{"formula": "Ni₂Al₃", "sg": "P-3m1", "case": "freestanding [0001]-oriented nanowire, 0.59 nm in diameter,, 10-atom Al₆Ni₄ repeat unit", "xc": "r2SCAN", "proportion of bulk bonds up to 2.91 Å long missing from the unrelaxed as-cut structure [%]": 43, "proportion of under-coordinated atoms in the unrelaxed, as-cut geometry [%]": 100}
{"formula": "PtAl₂ (platinum dialuminide)", "sg": "Fm-3m", "case": "freestanding [100]-oriented nanowire, 0.82 nm in diameter,, 18-atom Al₁₂Pt₆ repeat unit", "xc": "r2SCAN", "proportion of bulk bonds up to 3.07 Å long missing from the unrelaxed as-cut structure [%]": 31, "proportion of under-coordinated atoms in the unrelaxed, as-cut geometry [%]": 83}